First-principles data

According to PBE, a neutral Hf vacancy in HfTiN2 in P4/mmm (32-atom cell) has a N(E) within ~0.4 eV of EF of 0.383 states/eV per atom. According to revPBE, a neutral Co vacancy (V_{Co}) in cubic Co2FeSi in Fm-3m, No. 225 (32-atom cell) (remark: doubtful) has a N(E) within ~0.4 eV of EF of 0.719 states/eV per atom and a spin polarization near the Fermi level of -44.76 %. At the PBE level, cubic AgAu3Cd4Sb4 in P-43m, No. 215 (remark: doubtful) shows a N(E) within ~0.4 eV of EF of 0.348 states/eV per atom. According to PBE, tetragonal BeTiNi2 in P4/mmm, No. 123 has a N(E) within ~0.4 eV of EF of 0.690 states/eV per atom. At the optB88-vdW level, neutral antisite W on the Ir sublattice (W_{Ir}) in orthorhombic WRuIr2O8 in Cmmm, No. 65 (24-atom cell) shows a N(E) within ~0.4 eV of EF of 0.330 states/eV per atom. According to r²SCAN+D3(BJ), orthorhombic Ga5P2Bi3 in Imm2, No. 44 has a N(E) within ~0.4 eV of EF of 0.074 states/eV per atom. According to PBE+D3(BJ), Mo substituting for Nb in NbWS3Se in P3m1 (1 in 4) (remark: doubtful) has a N(E) within ~0.4 eV of EF of 0.325 states/eV per atom. According to r2SCAN, substitutional Ag on the Ni site (Ag_{Ni}) in tetragonal CaNiZnP2 in I-4m2, No. 119 (1 in 5) has a N(E) within ~0.4 eV of EF of 0.370 states/eV per atom. At the PBEsol level, a neutral N vacancy (V_{N}) (site 3 of 5) in trigonal In6N5P in P3m1, No. 156 (36-atom cell) shows a N(E) within ~0.4 eV of EF of 0.130 states/eV per atom. According to r2SCAN, a neutral B vacancy (site 1 of 2) in beta-MoB2 in R-3m (24-atom cell) has a N(E) within ~0.4 eV of EF of 0.334 states/eV per atom. According to PBEsol, Zr in Cmcm has a N(E) within ~0.4 eV of EF of 1.129 states/eV per atom. At the PBEsol level, substitutional Nb on the Zr site (Nb_{Zr}) in cubic Laves phase ZrCo2 (12.5% Nb) shows a N(E) within ~0.4 eV of EF of 1.269 states/eV per atom. According to LDA, A15 Nb3Pt in Pm-3n has a N(E) within ~0.4 eV of EF of 1.116 states/eV per atom. According to rev-vdW-DF2, substitutional P on the S site (P_{S}) in hexagonal TaMoS2Se2 in P-6m2, No. 187 (under -3% of biaxial strain in the (0001) plane (on the ordered crystal's own axes), 1 in 8) (remark: doubtful) has a N(E) within ~0.4 eV of EF of 0.545 states/eV per atom. According to PBE, substitutional Zn on the Al site (Zn_{Al}) in A15 triniobium aluminide in Pm-3n, No. 223 (25% Zn) has a N(E) within ~0.4 eV of EF of 1.310 states/eV per atom. At the r2SCAN level, Ta2Nb3N5 in P-6m2 shows a N(E) within ~0.4 eV of EF of 0.076 states/eV per atom.